DFT results

At the r2SCAN+rVV10 level, CaSiO$_{2}$(OH)$_{2}$ (space group I4cm) shows a ρ of 2.70 g/cm³, a decomposition energy (negative if stable) of 105 meV/atom and an E$_{coh}$ of 5.27 eV atom⁻¹. Experiment gives CaSiO2(OH)2 (1.1-nm tobermorite (normal), orthorhombic) a density of 2380 kg/m³ (pseudocell, typical data, X-ray density). At the DFT (r2SCAN) level, corundum-type V2O3 (space group R-3c) shows a ρ of 5.02 g/cm³, a decomposition energy (negative if stable) of -38 meV/atom and an E$_{coh}$ of 6.23 eV atom⁻¹. Measurements on it find a density of 4.87 g/cm³ (293 K) and a cohesive energy of 6.2 eV per atom (heat of atomization of crystalline solid). According to r2SCAN+U, Na2Co5O10 (space group P-1) has a ρ of 4.38 g/cm³ and a decomposition energy (negative if stable) of 30 meV/atom. At the DFT (r2SCAN) level, LiMn$_{7}$IrGe$_{3}$ (space group Imm2) shows a ρ of 7.92 g/cm³, an E$_{coh}$ of 3.79 eV atom⁻¹ and a total density of states (TDOS) at E$_{F}$ of 0.551 per eV per atom. At the r2SCAN+U level, NaCrO$_{3}$ (space group Pnma) shows a ρ of 4.13 g/cm³ and a decomposition energy (negative if stable) of 263 meV/atom. According to r2SCAN+U, CuCoF$_{6}$ (space group P$\bar{3}$1c) has a ρ of 4.46 g/cm³ and a decomposition energy (negative if stable) of 12 meV/atom. According to r2SCAN+rVV10, K2NaSb (space group F-43m) has a ρ of 2.86 g/cm³, a decomposition energy (negative if stable) of 24 meV/atom and an E$_{coh}$ of 2.00 eV atom⁻¹. At the r2SCAN+rVV10 level, BaCaHgAs2 (space group C2/m) shows a ρ of 5.40 g/cm³ and an E$_{coh}$ of 3.23 eV atom⁻¹. According to DFT (r2SCAN), LaLuAl$_{2}$O$_{6}$ (space group Pmn2$_{1}$) has a ρ of 7.34 g/cm³, a decomposition energy (negative if stable) of 44 meV/atom and an E$_{coh}$ of 6.82 eV atom⁻¹. According to DFT (r2SCAN), CsCuF$_{4}$ (space group I4/mcm) has a ρ of 4.81 g/cm³, a decomposition energy (negative if stable) of -22 meV/atom and an E$_{coh}$ of 3.55 eV atom⁻¹. At the DFT (r2SCAN) level, CsHfF$_{5}$ (space group P4/mmm) shows a ρ of 4.45 g/cm³, a decomposition energy (negative if stable) of 64 meV/atom and an E$_{coh}$ of 5.44 eV atom⁻¹. According to DFT-PBE, NbMoB$_{2}$ (space group Amm2) has a ρ of 8.01 g/cm³, a decomposition energy (negative if stable) of -6 meV/atom, an E$_{coh}$ of 7.11 eV atom⁻¹ and a total density of states (TDOS) at E$_{F}$ of 0.40 per eV per atom. According to DFT (r2SCAN), NbBeSi (space group P6$_{3}$/mmc) has a ρ of 5.58 g/cm³, an E$_{coh}$ of 5.41 eV atom⁻¹ and a total density of states (TDOS) at E$_{F}$ of 0.32 per eV per atom. According to r2SCAN+U, La-4310 (space group I4/mmm) has a ρ of 7.17 g/cm³, a decomposition energy (negative if stable) of 7 meV/atom and a total density of states (TDOS) at E$_{F}$ of 0.10 per eV per atom. In the lab, La4Ni3O10 (Fmmm) shows a density of 7.16 g/cm³ (powder, 298 K, from literature cell parameters, X-ray density). According to DFT (r2SCAN), KCa$_{2}$Tl (space group Fm$\bar{3}$m) has a ρ of 4.08 g/cm³, a decomposition energy (negative if stable) of 156 meV/atom and an E$_{coh}$ of 1.95 eV atom⁻¹. At the r2SCAN+rVV10 level, Li$_{2}$Mo$_{3}$N$_{2}$S$_{4}$ (space group Cm) shows a ρ of 5.14 g/cm³ and an E$_{coh}$ of 4.87 eV atom⁻¹.